compound; space group; system; method; electron affinity [eV]
tetragonal SnPbO2; P4/nmm; ultrathin sheet, 2 layers; r2SCAN; 3.57